r2SCAN + Boltzmann transport with a constant mean free path predicts that TaH2 in Fm-3m (r2SCAN structure) (remark: not checked against measurements) has a transverse orbital magnetoresistance Δρ/ρ (averaged over three axes, with field times mean free path at 100 T nm) of 0.45 %, a transverse orbital magnetoresistance Δρ/ρ (averaged over three axes, with field times mean free path at 1000 T nm) of 17 %, a longitudinal orbital magnetoresistance Δρ/ρ (averaged over three axes, with field times mean free path at 100 T nm) of 0.10 % and a longitudinal orbital magnetoresistance Δρ/ρ (averaged over three axes, with field times mean free path at 1000 T nm) of 3.9 %. r2SCAN+rVV10 predicts that AlMe2Cl adsorbed on amorphous Al2O3 with 7.2 OH per nm² (coverage 0.90 per nm², intact) (remark: one small patch, and a learned potential made the glass; the surface is metastable, as it has a lower form; a bond of the surface opens) has a deformation energy of the surface of 0.64 eV, a deformation energy of the adsorbate of 0.59 eV, an interaction energy of the deformed adsorbate and surface of -3.47 eV and a nonlocal dispersion term of the adsorption energy of -0.32 eV. RPBE gives a cluster of 4 Mo atoms on bare CoSi₂(111) ending in Si-Co-Si (putative global minimum, unreacted with the surface) (remark: the same calculation in r2SCAN+rVV10 missed its lab check; the flat form isn't level) a binding energy per atom against isolated adatoms (positive if bound) of -0.63 eV, an energy per atom relative to the bulk metal of 0.79 eV, a binding energy per atom against free atoms (positive if bound) of 4.86 eV and an energy to split into adsorbed clusters of 2 and 2 atoms of 0.93 eV. ωB97M-V/C-PCM//B3LYP-D4 predicts that the oxidation of the Si–Ge bond in the SiGe cluster model SiH(GeH₃)₂-GeH₃ by HO₂⁻ in water (3 additional explicit water molecules, 1 M etchant, stepwise oxidation) (remark: this method missed its lab check; ωB97M-V's barriers for Ge and SiGe are far above those from measured etch rates) has a Gibbs energy barrier at 25 °C (largest rise from the reactants or any minimum reached first) of 52.6 kJ/mol and a log10 of the Eyring rate per bond in s⁻¹ (25 °C, 1 mol/L of etchant) of 3.6. r2SCAN gives an O atom (bonded to 1 In, 1 Ga and 2 Zn; 2.93 Å from the defect) at an O vacancy holding one H (charge +1; as H on metal; the missing O was bonded to 2 In, 1 Ga and 1 Zn; nearest metals Ga at 1.6 Å, Zn at 2.0 Å, In at 2.2 Å, In at 2.6 Å and Zn at 3.3 Å) in a-InGaZnO₄ (cooling rate 3 K/ps) (remark: not checked against measurements; a learned potential made the glass; without the cell's charged background, about 0.2 eV higher per unit of positive charge; with the core hole its sign may differ) an initial-state O 1s binding-energy shift (relative to its element's mean in the defect-free film) of 0.27 eV and an initial-state O 1s binding-energy shift (relative to the same atom without the defect) of 0.29 eV. ωB97M-V//ωB97X-D3(BJ) gives the gas-phase dissociative ionization e⁻ + InCpMe2 → InMe2⁺ + Cp + 2 e⁻ (remark: not checked against measurements) a thermochemical threshold energy at 0 K of 8.40 eV. r2SCAN+rVV10 gives wurtzite-type AlN with zinc substituted on 8.33% and silicon on 8.33% of the cation sites ((0001) film, +3% biaxial strain, Al₄₀Zn₄Si₄N₄₈ SQS cell, homogeneous polarization switching via the h-BN-like structure) a mean travel of the anions relative to the cations of 1.087 Å and an effective charge of an anion over its travel of -3.05 e. r2SCAN+rVV10 predicts that single In atom on freestanding 1H-MoSe₂ monolayer with one Se vacancy in the top Se layer (at the transition state for crossing the sheet) has a deformation energy of the sheet of 5.57 eV. r2SCAN gives S_{Si} in Si (charge state +2) a distance from S to Si (the 4 nearest Si) of 2.43 Å and a stretching force constant between S and Si (the 4 nearest Si) of 1.3 eV/Å². scalar-relativistic r2SCAN gives a pair of neutral Ge and Re atoms in vacuum (lowest-lying state found, measured from the free-atom dissociation limit) (remark: not checked against measurements; lacks spin-orbit coupling, which matters here) an interaction energy (1 Å apart) of 179.1 eV, an interaction energy (1.1 Å apart) of 112.8 eV, an interaction energy (1.2 Å apart) of 71.92 eV, an interaction energy (1.3 Å apart) of 45.77 eV, an interaction energy (1.4 Å apart) of 28.49 eV and an interaction energy (1.5 Å apart) of 17.22 eV. PBE0-D3(BJ) predicts that the gas-phase reaction Al(OMe)3 + H2O → Al(OH)(OMe)2 + MeOH has a magnitude of the transition state's imaginary frequency of 1006 cm-1, a O-H distance in the transition state (breaking bond) of 1.203 Å, a Al-O distance in the transition state (breaking bond) of 1.835 Å, a O-H distance in the transition state (forming bond) of 1.242 Å and a Al-O distance in the transition state (forming bond) of 1.864 Å. harmonic transition-state theory on optB88-vdW//rev-vdW-DF2 gives the dissociation of adsorbed CH₃C(O)₂CHC(CH₃)O into adsorbed acetylacetonate and adsorbed O on Mo(111) (acac: acetylacetonate) (remark: the same calculation in rev-vdW-DF2 missed its lab check on barriers) a log10 of the forward rate constant in s⁻¹ (200 °C) of 9.3, a log10 of the forward rate constant in s⁻¹ (300 °C) of 10.1, a log10 of the forward rate constant in s⁻¹ (400 °C) of 10.6 and a log10 of the backward rate constant in s⁻¹ (300 °C, per site at unit coverages) of 2.7. LAK + Landauer transport predicts that the hcp Ru(0001) / HfAl(001) (CrB type) junction (listed bottom to top, 8:3 surface-cell match, strain ≤ 2%, close-packed rows parallel) (remark: the same calculation in r2SCAN missed its lab check on sharp joins of pure metals; an idealized interface) has a specific resistance of 2.68 fΩ m², a mean electron reflection probability (incident from the lower Ru) of 85.7 %, a mean electron reflection probability (incident from the upper HfAl) of 43.3 % and a Landauer conductance per area of 0.2404 ×10¹⁵ S/m². PBEsol on r2SCAN geometries gives Re on W's site in amorphous W2N (mean over sites) (remark: not checked against measurements; a learned potential made the glass; sites were chosen for an easy hop of the host's atom) a binding energy to a neighbouring W vacancy (positive if they attract) of 0.06 eV, a barrier to hop into a neighbouring W vacancy of 1.86 eV and an activation energy of the vacancy hop relative to W's own (barrier difference less binding) of 0.22 eV. r2SCAN+rVV10 predicts that a vacuum-separated HfO₂ (110) slab containing 6 cation planes and constructed from the tetragonal structure (space group P42/nmc) (indexed with a = 3.6 Å, b = 3.6 Å, c = 5.2 Å, clean slab biaxially strained by -3%) (remark: not checked against measurements; it may have no barrier to the lower form; only metastable; the k-mesh can miss a band edge) has an electron affinity (from the bulk band edge, mean of both faces) of 3.55 eV. scalar-relativistic r2SCAN predicts that a pair of neutral He and Ta atoms in vacuum (lowest-lying state found, unrestricted orbitals) has an expectation value of S² (1.4 Å apart) of 3.77, an expectation value of S² (1.5 Å apart) of 3.77, an expectation value of S² (1.6 Å apart) of 8.75, an expectation value of S² (1.8 Å apart) of 8.75, an expectation value of S² (2 Å apart) of 3.79 and an expectation value of S² (2.2 Å apart) of 3.80. ωB97X-D3(BJ) predicts that the gas-phase reaction Ru(cyclo[CHCHCHCHN])(EtCp) + Si(OH)(OSiH3)3 → Ru(EtCp)(OH) + Si(OSiH3)3(cyclo[NCHCHCHCH]) (second reactant: a molecular model of a lone silanol; surface modeled: silica) has a Ru-O distance (new bond in the first product) of 1.88 Å, a Ru-O Mayer bond order (new bond in the first product) of 0.84 and a Hirshfeld charge on the Ru in the first product of 0.35 e. r2SCAN+rVV10 gives the reaction Si3H8 → SiH2(SiH3)* + SiH3* (opening one of the surface's Si-O bonds) on dried amorphous SiO2, with strained, exposed Si and 1.4 free OH per nm² (1.45 nm² cell) (remark: one patch of a glass that a learned potential made; the slab has a lower form) a length of the new Si-O bond in the product of 1.68 Å and a length of the new Si-Si bond in the product of 2.33 Å. r2SCAN gives an O atom (bonded to 1 In, 1 Ga and 1 Zn; 3.79 Å from the defect) at interstitial H (charge -1; as H on metal; nearest metals Ga at 1.8 Å, In at 2.0 Å, Zn at 2.5 Å, In at 3.1 Å and Ga at 3.2 Å) in amorphous indium gallium zinc oxide with an atomic ratio of In:Ga:Zn = 2:1:1 (remark: such values missed their lab check; a learned potential made the glass; usually not the lowest form at this charge) a quadrupole coupling C_Q of ¹⁷O of 4.86 MHz and a field-gradient asymmetry η of 0.44. RPBE gives the exchange of a solute Si atom with a neighboring W vacancy in W in Im-3m (hop length 2.74 Å, hop vector (0.5, 0.5, 0.5) in units of the lattice vectors a, b, c) (remark: not checked against measurements) an energy barrier of 0.23 eV. r2SCAN predicts that tetragonal (P42/nmc) HfO2 with uncompensated vacancies on 1.56% of the O sites (clamped to the polar phase's (001) plane at 0% biaxial strain, in its own lowest orientation, Hf32O63 cell) (remark: the same calculation in r2SCAN+rVV10 missed its lab check; functionals disagree widely) has a mean static permittivity (at fixed strain) of 119.2, a static permittivity normal to the film (at fixed strain, with its fourfold axis in the film's plane) of 176.0, a lowest principal static permittivity (at fixed strain) of 16.7, a middle principal static permittivity (at fixed strain) of 164.8 and a highest principal static permittivity (at fixed strain) of 176.0. HSE06 ΔSCF on r2SCAN geometries predicts that B_{Ge} in Ge (at the measured lattice, charge -1, atom: Ge with 1 B at 2.14 Å and 3 Ge at 2.48 to 2.49 Å, 2.1 Å from the defect) (remark: such values missed their lab check; one k-point can split like atoms by about 0.3 eV) has a core-level Ge 2p binding-energy shift (relative to the perfect crystal) of -0.27 eV. r2SCAN+rVV10 gives Sr-doped polar orthorhombic ZrO₂ (Pca2₁) with Sr on 3.12% of cation sites and charge-compensating vacancies on 1.56% of O sites (polar-phase (111) in-plane lattice, ε_∥ = +3%, this phase in its lowest-energy epitaxial orientation, single quasirandom Zr₃₁SrO₆₃ supercell) (remark: not checked against measurements) a computed band gap (counting any defect levels) of 4.03 eV. r2SCAN predicts that MoSi₂ in I4/mmm (C11b, compression ∥ [001], all other σ_ij = 0) (remark: past the first instability in r2SCAN) has a true compressive stress (at 18% compressive strain) of 152.0 GPa, a true compressive stress (at 20% compressive strain) of 181.5 GPa, a true compressive stress (at 22% compressive strain) of 218.2 GPa, a true compressive stress (at 24% compressive strain) of 259.9 GPa, a true compressive stress (at 26% compressive strain) of 307.3 GPa and a true compressive stress (at 28% compressive strain) of 360.3 GPa.